DFT results

lanthanum yttrium arsenide (LaYAs2) (P4/mmm) was studied in r²SCAN+rVV10, where its La 5d PDOS at E_F (states/eV/La atom) equals 0.050, its La 4f PDOS at E_F (states/eV/La atom) equals 0.015, its Y 4d PDOS at E_F (states/eV/Y atom) equals 0.047, its As 4s PDOS at E_F (states/eV/As atom) equals 0.00 and its As 4p PDOS at E_F (states/eV/As atom) equals 0.052.
Ta3B2As (P63/mmc) was studied in r²SCAN, where its Ta 5d PDOS at E_F (states/eV/Ta atom) equals 0.26, its B 2p PDOS at E_F (states/eV/B atom) equals 0.088, its As 4s PDOS at E_F (states/eV/As atom) equals 0.011 and its As 4p PDOS at E_F (states/eV/As atom) equals 0.11.
Within r²SCAN, yttrium gold antimonide (YAu2Sb) (R3m) is found to have an Y 4d PDOS at E_F (states/eV/Y atom) of 0.32, an Au 5d PDOS at E_F (states/eV/Au atom) of 0.041, a Sb 5s PDOS at E_F (states/eV/Sb atom) of 0.016 and a Sb 5p PDOS at E_F (states/eV/Sb atom) of 0.19.
Within r²SCAN, Ag8In4Ga (Pmm2) is found to have an Ag 4d PDOS at E_F (states/eV/Ag atom) of 0.050, an In 5s PDOS at E_F (states/eV/In atom) of 0.13, an In 5p PDOS at E_F (states/eV/In atom) of 0.42, a Ga 4s PDOS at E_F (states/eV/Ga atom) of 0.085 and a Ga 4p PDOS at E_F (states/eV/Ga atom) of 0.52.
Within r²SCAN+rVV10, Zr4PTe5 (C2/m) is found to have a Zr 4d PDOS at E_F (states/eV/Zr atom) of 0.53, a P 3p PDOS at E_F (states/eV/P atom) of 0.028, a Te 5s PDOS at E_F (states/eV/Te atom) of 0.004 and a Te 5p PDOS at E_F (states/eV/Te atom) of 0.17.
intermetallic MgRh2Ga5 (Immm) was studied in r²SCAN, where its Rh 4d PDOS at E_F (states/eV/Rh atom) equals 0.48, its Ga 4s PDOS at E_F (states/eV/Ga atom) equals 0.067 and its Ga 4p PDOS at E_F (states/eV/Ga atom) equals 0.21.
intermetallic BaMg9Rh2 (I41/amd) was studied in r²SCAN, where its Ba 5d PDOS at E_F (states/eV/Ba atom) equals 1.24 and its Rh 4d PDOS at E_F (states/eV/Rh atom) equals 0.43.
Within r²SCAN, Ti7P4 (C2/m) is found to have a Ti 3d PDOS at E_F (states/eV/Ti atom) of 0.90 and a P 3p PDOS at E_F (states/eV/P atom) of 0.060.